Computed values

formula & symmetry & theory & calculated smallest direct gap [eV] \\
\hline
BiCuSeO & P4/nmm & HSE06 hybrid DFT & 1.418 \\
K2NaTa3O9 & P-3m1 & HSE06 hybrid DFT & 3.855 \\